Task: estimate the DFT-PBEsol result for Mo6GaSi in Pm-3.
Answer: lowest optical phonon frequency at Γ (imaginary shown as negative) 151.7 cm-1, λ 0.416 and electronic mean free path ℓ at room temperature 6.362 nm

Task: estimate the r²SCAN+D3(BJ)-ATM result for NH4I in Imm2 (remark: without LO-TO splitting).
Answer: highest-frequency Γ mode without LO–TO splitting 3437 cm-1

Q: What does EV93 give for CdSb2 in Pna2_1?
A: The harmonic average of the effective mass of holes over crystal directions is 0.431 m0.

Q: What does DFT-PBEsol give for β-cristobalite SiO2 in I-42d (+2% uniaxial strain along [100])?
A: The strain energy per atom is 0.839 meV/atom and the uniaxial normal stress (compression negative) is 1.209 GPa.